Computed values

Within r2SCAN+U, MgCrP2O7 (space group P-1) is found to have a mean Cr spin magnetic moment including the spin polarization it induces of 4 μ_B.
La2NiPdO6 (space group R-3) was studied in DFT-r2SCAN, where its mean Ni spin magnetic moment including the spin polarization it induces equals 1.92 μ_B.